| formula | space group | method | electron effective mass [electron masses] |
|---|---|---|---|
| KPu2Cl7 | Cmmm | r²SCAN+rVV10 | 8.80 |